Computed values

hydroxyl-covered monoclinic ZrO$_{2}$($\bar{1}$11) with a bridging OH density of 4.5 × 10¹⁴ cm⁻², surface Zr atom (bonded to 6 O, and to O of the adsorbate; 1.8 Å below the adsorbate-free surface's top heavy atom) beside the adsorbed product of the step OH* + MeSO3H → O3SMe* + H2O, areal coverage of 0.75 per square nanometer by r2SCAN+rVV10 (remark: the product may have lower forms) => shortest bond length Zr-O 2.06 Å, longest bond length Zr-O 2.22 Å, bond length Zr-O (to the adsorbate) 2.30 Å